Computed values

Formula, Space group, Method, Debye temperature derived from elastic moduli [K]
ScGaAlInO6, R3, SevenNet-l3i5 (machine-learned potential), 568.9
Sc2AlBP4, Cm, r²SCAN, 369.9
CdAsP, "I212121, no. 24", PET-OMat-S+D3(BJ) (machine-learned potential), 243.3
CuAu-ordered Ga2SbAs, P-4m2, LDA, 292.7
Ga2Te2S, "Cc, no. 9", GGA-PBE, 180.8
Mg2CdZnTe2O2, "Pm, no. 6", GGA-PBEsol, 249.1
TiMoGe2, "P-6m2, no. 187", GGA-PBE, 407.3
Cs3Rb5O4, "Cm, no. 8", SevenNet-l3i5+D3(BJ) (machine-learned potential), 105.0
HfZrSiGeO8, "I-4m2, no. 119", SevenNet-l3i5 (machine-learned potential), 562.0
In2Ga3P5, Cm, PET-MAD-S 1.6 (machine-learned potential), 361.3
ScInN2, "R-3m, no. 166", r2SCAN+D3(BJ), 623.8
W2MoS3O6, "Cmmm, no. 65", PET-OMAD-S (machine-learned potential), 485.2
HfPb2Si3N8, C2, PET-MAD-S 1.6 (machine-learned potential), 445.0
Cd2YBiO4Br2, "Pm, no. 6", GGA-PBEsol, 191.8
CdHgZn2S4, "P3m1, no. 156", GGA-PBE, 242.4
In3Al2As2Sb3, "Imm2, no. 44", GGA-PBE, 237.5